{"compound": "ZrCoBi", "space_group": "F-43m", "system": "+1.5% uniaxial strain along [110], other dimensions held", "method": "B3LYP", "calculated minimum direct band gap [eV]": 2.805}